Calculated properties

Formula, Space group, System, Functional, Result
trigonal nickel copper carbide NiCuC, #164, O in dilute solid solution, DFT-r2SCAN, heat of solution of O on C's site 1.22 eV; heat of solution of O on C's site at saturation 3.57 eV; change of volume by one atom of O on C's site 1.0 Å³
trigonal lanthanum aluminum selenide La3Al2Se7, #143, neutral Se vacancy (V_Se), r2SCAN+rVV10, change of the net moment by a vacancy 0.00 μB
monoclinic sodium gallium oxide Na3GaO3, #14, -, DFT-r2SCAN, density 3.43 g/cm³; energy above competing phases 22 meV/atom; cohesive energy 3.88 eV/atom
hexagonal tantalum monocarbide, #194, -, DFT-r2SCAN, computed band gap 0.0 eV